Calculated properties

Task: estimate the PBEsol on HSE06 geometries result for a Si vacancy (charge +1; spin moment 1 μB; 3.8 Å into the 4H-SiC from the interface; nearest its centre are C at 0.5 Å, C at 1.7 Å and C at 1.7 Å) in a stack of SiO2 on 4H-SiC(11-20) (remark: atoms' shifts narrowly missed their lab check; one small model of the interface; atoms move off their sites).
Answer: initial-state shift in the 1s binding energy of one carbon atom caused by the defect centered 0.5 Å away 2.81 eV, mean initial-state C 1s core-level shift (CLS) in binding energy due to the defect for 2 atoms at 1.7 Å from its centre (lower in value of 2 inequivalent sets there) 1.08 eV, initial-state contribution to the defect-induced C 1s binding-energy shift ΔE_B of an individual atom 1.7 Å from the defect center (algebraically higher of 2 distinct shifts at that distance) 1.20 eV, initial-state shift in the 2p binding energy of one silicon atom caused by the defect centered 2.9 Å away 0.37 eV, average initial-state Si 2p BE shift due to the defect for 5 atoms 3.0 Å from its center 0.43 eV and mean initial-state Si 2p core-level shift (CLS) in binding energy due to the defect for 2 atoms at 3.1 Å from its centre (lower in value of 2 inequivalent sets there) 0.33 eV